First-principles data

Compound  Symmetry  Case  Theory  Remark  Result
AuBi2Ca (100)  I4/mmm  9.4 Å thick film  r2SCAN  -  density of states within about 0.2 eV of the Fermi energy 0.366 states/eV per atom
ordered Ga0.5Al0.5Bi (11-20)  R3m  11.2 Å thick film  HSE06  -  calculated lowest direct band-gap energy E_dir 0.556 eV
As2Cs2In2O  C2/m  -  HSE06  -  average volume per atom 30.3 Å^3/atom
ordered W0.5Mo0.5S0.5Se1.5  P-6m2  neutral V_{Se} center (site 3 of 3), 36-atom supercell, referenced to the pure elements  SevenNet-0+D3(BJ) (machine-learned potential)  -  ΔEf 2.85 eV
Fe3Ni (100)  Immm  8.6 Å thick film  PBEsol  -  mean NN distance 2.369 Å; geometric slab thickness excluding atomic radii 7.157 Å; minimum atomic pair distance r_min 2.316 Å
CTi2  I4_1/amd  Ga_{Ti} center, 1 out of 16  PBEsol  -  density of states within about 0.4 eV of the Fermi energy 0.572 states/eV per atom
Ag4Ti  Immm  -  SevenNet-l3i5 (machine-learned potential)  -  GH 29.71 GPa; isotropic Young's modulus in the Voigt–Reuss–Hill (VRH) scheme 81.38 GPa; Poisson's ratio (Voigt–Reuss–Hill average) 0.370; longitudinal wave speed cL in a polycrystal 3.998 km s⁻¹; isotropic aggregate VS 1.818 km s⁻¹; ΘD (elastic) 234.1 K
Cd2MnNbO6  C2  -  HSE06  not the ground state  average volume per atom 11.7 Å^3/atom
B2 W0.5Mo0.5  Pm-3m  neutral Mo_{W} center, 32 atoms per supercell  HSE06  -  density of states within about 0.4 eV of the Fermi energy 0.369 states/eV per atom
BiF5Ni  C2/c  Sn_{Bi} center, 1 out of 4  r2SCAN  not the ground state  total magnetic moment per cell 7 Bohr magnetons; max. atomic spin moment ms 1.738 Bohr magnetons
Al3Cu2  P-3m1  Ir_{Cu} center, 1 out of 12  r2SCAN  -  a-axis lattice constant 4.128 Å; unit-cell parameter c 4.967 Å; ⟨dNN⟩ (dopant site, 11-fold coordination) 2.612 Å; per-atom volume change ΔV/V0 0.757 %
LaN4NbSr2  Pmn2_1  -  HSE06  -  a-axis lattice constant 7.725 Å; b-axis length 7.071 Å; unit-cell parameter c 5.669 Å
Ba3Lu4O9  R3  -  PBEsol  -  electron band mass 0.42 mₑ
C2LaNaO6  Pmc2_1  -  r2SCAN  -  a-axis lattice constant 5.171 Å; b-axis length 6.438 Å; unit-cell parameter c 7.190 Å
CaIrSn3  I4mm  (100) surface, 4.7 Å film  PBEsol  -  density of states within about 0.2 eV of the Fermi energy 0.504 states/eV per atom
Bi2Pd9Pt  P4/mmm  Ni_{Pd} center (site 2 of 4), 1 out of 18  HSE06  -  density of states within about 0.4 eV of the Fermi energy 0.543 states/eV per atom
ScMoNi6  Pmm2  Mn substituting for Mo, 1 in 4  r2SCAN+rVV10  -  density of states within about 0.4 eV of the Fermi energy 0.830 states/eV per atom; spin polarization near EF -6.47 %; total magnetic moment per cell 5.533 Bohr magnetons; max. atomic spin moment ms 3.699 Bohr magnetons
ordered In0.5Ga0.5Se  C2/m  freestanding sheet, 2L  r2SCAN+D4  -  VBM depth below vacuum 5.84 eV
H2O5V2  C2/m  -  LDA  doubtful: it includes the strain energy of another functional's geometry  formation energy -2.21 eV/atom
KN2O2SF5  P21/m  P substituting for O (2-fold site), 1 in 8  r2SCAN+D3(BJ)  -  total magnetic moment per cell 1 Bohr magnetons; max. atomic spin moment ms 0.262 Bohr magnetons
AlGaPdRu  Pmmm  Hg_{Ga} center, 1 out of 8  PBEsol  -  density of states within about 0.4 eV of the Fermi energy 0.293 states/eV per atom
cubic BiRb3 (110)  Fm-3m  15.8 Å thick film  r2SCAN  -  γ_surf 0.24 J/m^2
Br6LaNaSr  P3  neutral H_{i} center, 27 atoms per supercell  PBEsol  -  total magnetic moment per cell 1 Bohr magnetons
Pt2ZnGa2  P4/mbm  (100) surface, 6.9 Å film  r2SCAN  -  calculated bandgap 0.00 eV
Cu2Sc3Zn  P-3m1  neutral O_{i} center, 36 atoms per supercell  r2SCAN  -  largest host-atom relaxation distance 0.411 Å
ordered Hf0.8Ti0.2C (100)  I4/m  10.8 Å thick film  HSE06  doubtful: it includes the strain energy of another functional's geometry  γ_surf 2.61 J/m^2
Ag3Sr5  Fmmm  neutral Sr_{i} center, strontium-rich, 32 atoms/cell  SevenNet-0 (machine-learned potential)  -  ΔEf 1.26 eV
ordered RuCl2.5I0.5  Amm2  -  LDA  -  density of states within about 0.4 eV of the Fermi energy 0.736 states/eV per atom
IMo3Se3  R-3  neutral Mo_{i} center, 28-atom supercell, referenced to the pure elements  PET-MAD-S 1.6 (machine-learned potential)  -  ΔEf 1.99 eV
Zr8N3O2  C2/m  (110) surface, 16.5 Å film  HISS  doubtful: it includes the strain energy of another functional's geometry  γ_surf 1.97 J/m^2
Ga2In6O8Pt  Fm-3m  Hg_{In} center, 1 out of 12  r2SCAN+rVV10  -  total magnetic moment per cell 1 Bohr magnetons; max. atomic spin moment ms 0.048 Bohr magnetons
InPd2Tm2 (100)  P4/mbm  3.8 Å thick film  PBEsol  -  mean NN distance 2.672 Å; geometric slab thickness excluding atomic radii 2.794 Å; minimum atomic pair distance r_min 2.612 Å